CePtSi [I41md]
functional: PET-OMat-S (machine-learned potential)
formation energy per atom: -1.1 eV/atom